Computed values

PBEsol on HSE06 geometries gives a pair made of a substitutional P impurity at the Si site and a C-site vacancy (P_Si–V_C) in zinc-blende SiC (3C polytype, charge 0, spin 1/2, about Cs symmetry, nucleus: C with 4 Si at 1.87 to 1.88 Å, 1.87 Å from the atom with the most spin) (remark: another electronic state than HSE06's) an isotropic HFCC for ¹³C of 35.4 MHz, a ¹³C anisotropic hyperfine parameter b (A∥ = a + 2b) of 1.11 MHz and a Voronoi spin population of the atom of 0.019 electrons.

r2SCAN on HSE06 geometries gives a pair made of substitutional B and substitutional Si (B_C–Si_C) in diamond (C) (charge 0, spin 1/2, about C3v symmetry, nucleus: C with 4 C at 1.53 to 1.54 Å, 4.8 Å from the atom with the most spin, mean of 3 alike) (remark: in a test radical the isotropic part was over 25% off the all-electron value) an isotropic HFCC for ¹³C of 3.77 MHz and a ¹³C anisotropic hyperfine parameter b (A∥ = a + 2b) of 1.12 MHz.